First-principles data

* gaseous Al(SH)3⁺, doublet, cation of: tris(sulfanyl)aluminium: ωB97X-D3(BJ) length of the shortest bond between central Al and ligand S 2.110 Å, center-to-ligand d_max(Al–S) 2.224 Å, smallest S–Al–S bond angle 82 degrees, θ_max(S–Al–S) 141 degrees